Computed values

BEEF-vdW gives a neutral vacancy on the Mo sublattice (V_Mo) in W2MoGe2Si4 [I4mm] (36-atom supercell, referenced to the pure elements) (remark: doubtful: it includes the strain energy of another functional's geometry) a ΔEf of 3.37 eV.
GGA-PBEsol predicts that neutral interstitial O (O_i) in hafnium niobium iridium oxide HfNb2IrO8 [Cmmm] (24-atom supercell, referenced to the pure elements) has a ΔEf of -0.23 eV.
HSE gives the barium copper tin antimonide BaCuSnSb [Cmcm] a theoretical electronic band gap of 0.00 eV.
r²SCAN predicts that a (100) slab of Sc-Pd-Cu compound Sc2PdCu2 [I4/mmm] (9.9 Å thick film) has a D(E) averaged from about 0.2 eV below to about 0.2 eV above EF of 0.494 states/eV per atom.
DSH predicts that substitutional Cl on the F site (Cl_F) (site 4 of 6) in barium bismuth fluoride BaBi2F12 [P-1] (1-in-24 replacement) has a theoretical E_LUMO − E_HOMO of 5.790 eV.
rVV10 predicts that substitutional Se on the Te site (Se_Te) (next to 2 Mo and 1 V) in ordered VW0.5Mo0.5Te4 [Pmm2] (1-in-16 replacement) has a cell length a of 3.603 Å, a b-axis length of 13.79 Å, a length of lattice vector c of 6.294 Å, an average bond length at the dopant site (3 nearest neighbors) of 2.560 Å and an atomic volume change ΔΩ/Ω0 of -1.205 %.
MACE-MPA-0 (machine-learned potential) predicts that Ca3Cu7MgZn [R3m] has a formation energy per atom of -0.13 eV per atom.
GGA-PBEsol predicts that the Ta-Nb-Ga compound TaNb4Ga3 [I4/mcm] has a compression modulus of 182 GPa.
OFR2 gives the Mg-Zr-Ir compound Mg3ZrIr4 [P4/mmm] a D(E) averaged from about 0.4 eV below to about 0.4 eV above EF of 0.402 states/eV per atom.
HSE predicts that a neutral vacancy on the Ti sublattice (V_Ti) (site 1 of 4) in Ti-Al compound Ti8Al3 [C2/m] (Al-rich limit, 33-atom supercell) (remark: doubtful: it includes the strain energy of another functional's geometry) has a ΔEf of 2.06 eV.
r²SCAN+rVV10+SOC gives Mg9In2Al [P4/mmm] a D(E) averaged from about 0.4 eV below to about 0.4 eV above EF of 0.382 states/eV per atom.
GGA-PBEsol predicts that S substituting for O (6-fold site) in BaPbTa2O6 [Cmmm] (1 in 18) has a substitution energy E_sub of 4.02 eV.